First-principles data

Compound; Case; Theory; Remark; Specific resistance added to the clean boundary's [fΩ m²]; Specific resistance [fΩ m²]; Mean electron reflection probability [%]; Landauer conductance per area [×10¹⁵ S/m²]
interstitial F at the asymmetric 52.2° grain boundary (3 -4 0)/(2 -11 10) (Σ75) in fcc Cu; site ranked 33 of 62 from the most stable by a learned potential, 1.04 solute atoms per nm²; LAK + Landauer transport; "the same calculation in r2SCAN missed its lab check on pure metals' clean boundaries; the solute changed the boundary's structure"; 0.090; 0.292; 25.4; 0.8703